DFT results

B3LYP predicts that O5P2 (C2) has an enthalpy of formation of -2.03 eV/atom. Experimentally, P4O10 (hexagonal, R3c) has a formation enthalpy of -2984 kJ/mol (single crystal, 298.15 K, relative to white phosphorus). r²SCAN+rVV10 predicts that Bi2Ni4S (Cmcm) (remark: the magnetic order is undecided) has a magnetic moment of 0.00 μB/atom.